Simulation summary

orthorhombic AgZn6Ga2 in Immm; DFT (r2SCAN); Ag-site V_zz: -3.09 ×10²¹ V/m²; (V_xx − V_yy)/V_zz at the Ag site: 0.42; Ga-site V_zz: 5.47 ×10²¹ V/m²; (V_xx − V_yy)/V_zz at the Ga site: 0.07; absolute value of the nuclear quadrupole coupling constant of gallium: 22.6 MHz; highest-frequency Ga NQR line: 11.3 MHz